First-principles data

We ran hybrid DFT (HSE06) on 3R-silver gallium oxide and found that its magnetic moment is 0.00 μB/atom.

When Bi on S's site in Mg2ZnS3 (Cc) is calculated with r2SCAN, against HSE06's band edges, the defect's donor level, below the conduction-band bottom is 2.55 eV, the defect's acceptor level, above the valence-band top is 2.46 eV and the defect's deepest level, from the nearer band edge is 1.63 eV.

When a vacancy on the O sublattice (V_{O}) in Lu2TiO5 (Cmcm, orthorhombic) is calculated with the study of a defect in HSE06 (with r2SCAN's lattice and size correction), the distance of the anion vacancy's deepest level from a band edge, by HSE06 is 1.16 eV and the defect's donor level by HSE06, below the conduction-band bottom is 0.92 eV.

When ordered BiTe0.5S2.5 (Pmmn, orthorhombic) is calculated with hybrid DFT (HSE06), the calculated band gap is 0.77 eV.

When an YRh2Si(10-11) slab (P63/mmc, hexagonal) is calculated with r2SCAN+rVV10, the surface energy is 2.23 J/m2.

When AgBiO2 (P21/m, monoclinic) is calculated with DFT (r2SCAN), the magnetic moment is 0.00 μB/atom.

We ran DFT (r2SCAN) on the (010) surface of Pd5GaAl2 (Cmmm) and found that its surface energy is 1.49 J/m2.

When Hf15TaO32 (P1) is calculated with r2SCAN0 (remark: the magnetic order is undecided), the magnetic moment is 0.02 μB/atom.